| crystal | case | method | remark | apparent activation barrier, referenced to the gas-phase reactant [eV] |
|---|---|---|---|---|
| dissociation of adsorbed O2 into 2 O adatoms on Ru(10-15) with C2H5 preadsorbed at 5.9 nm⁻² | 1.35 nm² cell | RPBE//rev-vdW-DF2 | the layer has a lower arrangement that the search missed; the layer rearranges into a higher form than its reference, and a lower one may exist; the search may have missed a lower arrangement of the layer; any barrier to entering the layer is left out | -0.72 |